r²SCAN ΔSCF on r²SCAN+rVV10 geometries predicts that a surface Zr atom (bonded to 6 O, and to Cl of the adsorbate; 1.1 Å below the adsorbate-free surface's top heavy atom) beside the adsorbed product of the step O-H* + AlMe2Cl → O-AlMeCl* + CH4 on hydroxylated monoclinic ZrO2(001), with 7.5 bridging OH per nm² (coverage 0.93 per nm²) (remark: its lab check passed, but had no case like this; its calibration, in a metal, may not carry over; the product may have lower forms; less sure for a transition metal in a compound) has a Zr 3d5/2 binding energy (referenced to the vacuum level of the adsorbate-free surface, calibrated to one measured line) of 186.62 eV.